DFT-r2SCAN run on Rb2HfTe3O12 (#166), temperature: 300 finished: lattice thermal conductivity along c at 300 K by the Boltzmann equation in r2SCAN = 1.86 W/(m K)
r2SCAN+rVV10 run on MgCdTe2 (#122), temperature: 300 finished: lattice thermal conductivity along c at 300 K by the Boltzmann equation in r2SCAN = 4.53 W/(m K)
DFT-r2SCAN run on BaBS3 (#14), temperature: 300 finished: lattice thermal conductivity along c at 300 K by the Boltzmann equation in r2SCAN = 1.12 W/(m K)
r2SCAN+rVV10 run on InSCl (Pmmn), temperature: 300 finished: lattice thermal conductivity along c at 300 K by the Boltzmann equation in r2SCAN = 1.11 W/(m K)